Computed values

Crystal & Space group & System & Functional & Result \\
\hline
HfZr2VN4 & Pmm2 & +1.2% uniaxial strain along [010] & DFT-PBE & lattice parameter along the a axis 3.174 Å; lattice constant b 4.570 Å; unit-cell parameter c 6.319 Å; density 8.479 g cm⁻³; avg. NN distance r$_{NN}$ 2.210 Å; smallest first-neighbour distance of hafnium 2.181 Å \\
Ti4AlGeC2 & P-6m2 & - & DFT-PBE & lattice parameter along the a axis 3.078 Å; unit-cell parameter c 13.37 Å; density 4.771 g cm⁻³; avg. NN distance r$_{NN}$ 2.292 Å; smallest first-neighbour distance of germanium 2.763 Å; maximum first-shell Ge–neighbour separation r$_{max}$ 3.078 Å \\
YVAs2 & P4/mmm & -3% biaxial strain in the (001) plane & DFT-PBEsol & lattice parameter along the a axis 3.747 Å; unit-cell parameter c 5.461 Å; density 6.275 g cm⁻³; avg. NN distance r$_{NN}$ 2.649 Å; smallest first-neighbour distance of yttrium 2.649 Å; maximum first-shell Y–neighbour separation r$_{max}$ 2.730 Å \\
AuBiSSe & R3m & - & DFT-PBEsol & lattice parameter along the a axis 4.073 Å; unit-cell parameter c 18.51 Å; density 9.681 g cm⁻³; avg. NN distance r$_{NN}$ 2.749 Å \\